compound	space group	system	method	remark	result
bare Cu2O(111)	-	reaction InMe3 → InMe2* + Me* (dissociative adsorption), lateral cell size 1.24 nm²	r2SCAN+rVV10	not checked against measurements; a more strongly bound state lies off this path; includes a rearrangement of the surface; the gas binds more strongly elsewhere, from where a barrier would be higher; the reference surface relaxed to a lower form; the surface rearranged as it relaxed	adsorption energy E$_{ads}$ of the reactant (negative = exothermic) -2.05 eV
V_O–Cl complex near the a-Al$_2$O$_3$/a-SiO$_2$ interface	-	0.6 Å from interface 1 on the amorphous Al$_2$O$_3$ side	DFT-r2SCAN	one site in one model; includes a wider rearrangement of the stack; its depth differs with its charge; not checked against measurements	Cl binding energy at fixed charge state q = 0 (free-atom reference, positive = bound) 1.80 eV; detachment energy of chlorine as a free atom when the Fermi level lies at the conduction band edge of amorphous Al$_2$O$_3$ 3.72 eV
tetragonal IrO$_2$	P4$_2$/mnm, No. 136	C hopping between interstitial positions, stable configuration: substitutional C on the O sublattice plus the ejected O atom	RPBE on rescaled r2SCAN geometries	not checked against measurements	E$_m$ along [001] (no ZPE) 1.88 eV; E$_m$ along [001] (incl. r2SCAN ZPE) 1.85 eV
a-InGaO (In:Ga = 1:5)	-	H on metal at an O vacancy holding two H (charge 0)	LAK on r2SCAN geometries	such values missed their lab check, which had only other elements; a learned potential made the glass; some sites include a lasting rearrangement of the glass	²H quadrupole coupling constant magnitude C_Q averaged over the 4 sites where the ²H bonds to 1 In and 1 Ga 0.066 MHz